First-principles data

With PET-MAD-S 1.6 (machine-learned potential), we obtain for ordered Ga$_{0.25}$Al$_{0.75}$As$_{0.5}$Sb$_{0.5}$ (space group P$\bar{4}$m2, No. 115) a bulk modulus B of 59 GPa.
Calculations on TaCuAl$_{4}$ (space group P4/mmm, No. 123) with GGA-PBEsol yield a calculated energy gap of 0.00 eV.
Calculations on YScAl2N4 (space group P2/m) with WC (remark: doubtful) yield a m$_{e}$* of 0.35 m₀.
Calculations on Li2TiF6 (space group P-31m) with GGA-PBEsol (remark: doubtful) yield a m$_{e}$* of 9.06 m₀.
Calculations on Ru2Al7 (space group P-31m) with PET-OMat-S (machine-learned potential) yield a cell volume per atom of 15.2 Å^3/atom.
Calculations on Zn5S2Te3 (space group I-4m2) with GGA-PBEsol (remark: doubtful) yield a one-third of the trace of the high-frequency dielectric tensor of 8.111, an isotropic average of the lattice thermal conductivity tensor at 300 K of 8.276 W/(m·K), a basal-plane (⊥ c) lattice thermal conductivity at T = 300 K of 9.594 W/(m·K), an average lattice thermal conductivity of the isotopically pure crystal at 300 K of 8.523 W/(m·K) and a directionally averaged long-wavelength refractive index of 2.848.
With r2SCAN+SOC, we obtain for Ta$_{3}$C$_{2}$ (space group P$\bar{3}$m1, No. 164) a cell volume per atom of 12.8 Å^3/atom.
With r²SCAN, we obtain for ordered MgS$_{0.25}$Se$_{0.5}$Te$_{0.25}$ (space group P$\bar{4}$m2, No. 115) a low-frequency dielectric constant of 6.9.
Calculations on D023 Pd$_{3}$In (-2% (100) biaxial strain) with GGA-PBEsol yield an energy relative to the unstrained structure of 8.518 meV per atom and an average in-plane stress (tensile positive) of -4.606 GPa.
Calculations on BiSbIn$_{2}$O$_{6}$ (space group Pmn2$_{1}$, No. 31) (uniaxial [001] strain of +1%) with r²SCAN yield a longest Bi–neighbour distance in the first coordination sphere of 2.219 Å and a mean lateral strain ε$_{lat}$ of -0.317 %.
Calculations on Sc4SbTe4 (space group C2/m) (-3% uniaxial strain along [001]) with PET-MAD-S 1.6 (machine-learned potential) yield a cell volume per atom of 27.7 Å^3/atom.
Calculations on ordered Ga$_{0.4}$Al$_{0.6}$As$_{0.6}$Sb$_{0.4}$ (space group Imm2, No. 44) ((001) in-plane biaxial strain of +3%, no out-of-plane cell relaxation) with HSE yield an average nearest-neighbor distance of 2.583 Å, a smallest first-neighbour distance of arsenic of 2.536 Å and a longest As–neighbour distance in the first coordination sphere of 2.552 Å.
With HSE, we obtain for CaZrCl$_{6}$ (space group Fm$\bar{3}$m, No. 225) (remark: doubtful) a directional harmonic mean hole mass ⟨1/m$_{h}$*⟩⁻¹ of 1.880 m₀.
With WC, we obtain for AgHI$_{2}$ (space group I4/mcm, No. 140) a m$_{e}$* of 0.13 m₀.
Calculations on Ba2SnPbO6 (space group C2/m) (-2% uniaxial strain along [100]) with GGA-PBEsol yield an energy relative to the unstrained structure of 3.368 meV per atom and an axial stress under uniaxial loading (tensile positive) of -3.656 GPa.
Calculations on Nb$_{5}$Fe (space group P4/mmm, No. 123) (+0.8% (001) biaxial strain) with PBEsol+SOC yield a DOS near E$_{F}$ (about ±0.2 eV) of 1.022 states/eV per atom, a maximum local spin moment of 1.256 μ_B and a largest single-atom μ$_{orb}$ (magnitude) of 0.036 μ_B.
With r2SCAN+rVV10, we obtain for PdNiGe (space group P4/nmm) a cell volume per atom of 13.3 Å^3/atom.
Calculations on Sr$_{2}$CdSi (space group Amm2, No. 38) with HSEsol yield a bulk modulus B of 35 GPa.
Calculations on TiPtRhZn (space group I$\bar{4}$m2, No. 119) with HSE yield a DOS near E$_{F}$ (about ±0.2 eV) of 0.276 states/eV per atom and an average electron speed at the Fermi level of 7.301 10⁵ m/s.
Calculations on LuIr (space group P6$_{3}$/mmc, No. 194) with GGA-PBEsol yield a heat of formation of -0.66 eV/atom. Experimentally, LuIr (Pm-3m) has a formation enthalpy of -171 kJ/mol (298 K, high temperature calorimetry).
With r²SCAN, we obtain for rhombohedral BaBiO$_{3}$ (+2.25% (11$\bar{2}$0) biaxial strain) (remark: doubtful: the cells may differ in a second way, such as a distortion that only some of them made, so their differences needn't come from the stated change) an energy relative to the unstrained structure of 5.690 meV per atom.
Calculations on TlCu$_{3}$SeS (space group C2/m, No. 12) with HSE yield a m$_{e}$* of 0.35 m₀.
With GGA-PBEsol, we obtain for TlAuI$_{2}$ (space group C2/m, No. 12) a frequency of the lowest Γ-point optical mode (negative values denote imaginary frequencies) of 27.56 cm-1, a one-third of the trace of the high-frequency dielectric tensor of 6.548 and a directionally averaged long-wavelength refractive index of 2.559.
Calculations on CdAl$_{4}$P$_{4}$Se (space group R3m, No. 160) with GGA-PBEsol yield a linear birefringence (e-ray index minus o-ray index) of 0.070.